First-principles data

Crystal, Symmetry, Method, Result
Sc6CuTeSe, P-6, MACE-MPA-0 (machine-learned potential), "G_Hill 35.30 GPa; VRH Young's modulus 90.57 GPa; maximum zone-centre vibrational frequency of the computational cell 212.1 cm^-1; E_mix (ref. Sc6CuTe2 and Sc6CuSe2, both P-62m) 8.354 meV atom⁻¹; Poisson's ratio (Voigt–Reuss–Hill average) 0.283; longitudinal wave speed cL in a polycrystal 4.955 km s⁻¹"
Ni2La3Ge2, "Immm, orthorhombic", SevenNet-l3i5 (machine-learned potential), G_Hill 18.77 GPa; VRH Young's modulus 50.86 GPa; Poisson's ratio (Voigt–Reuss–Hill average) 0.355; longitudinal wave speed cL in a polycrystal 3.513 km s⁻¹; polycrystalline shear wave velocity 1.667 km s⁻¹; Debye temperature (elastic) 193.9 K